PBEsol predicts that NbW$_{2}$ (space group I4/mmm) has an elastic constant C13 of 179.8 GPa, an elastic constant C33 of 451.8 GPa, an elastic constant C44 of 112.0 GPa, a Poisson's ratio (Hill average) of 0.305, a longitudinal speed of sound in a polycrystal of 5.284 km/s and a transverse speed of sound in a polycrystal of 2.797 km/s. PBEsol predicts that MoNTi (space group P3m1) has an elastic constant C13 of 158.6 GPa, an elastic constant C33 of 445.3 GPa, an elastic constant C44 of 105.4 GPa, a Drude plasma energy (mean over directions) of 4.900 eV, a Drude plasma energy (in the basal plane) of 4.787 eV and a Drude plasma energy (along c) of 5.119 eV. PBEsol gives GeN$_{2}$Zn (space group R-3m) an elastic constant C13 of 95.11 GPa, an elastic constant C33 of 422.4 GPa, an elastic constant C44 of 54.60 GPa, a Poisson's ratio (Hill average) of 0.297, a longitudinal speed of sound in a polycrystal of 6.958 km/s and a transverse speed of sound in a polycrystal of 3.739 km/s. PBEsol gives MgS$_{3}$Si (space group R-3) an elastic constant C13 of 44.17 GPa, an elastic constant C33 of 139.7 GPa, an elastic constant C44 of 38.47 GPa, a Poisson's ratio (Hill average) of 0.276, a longitudinal speed of sound in a polycrystal of 7.202 km/s and a transverse speed of sound in a polycrystal of 4.008 km/s.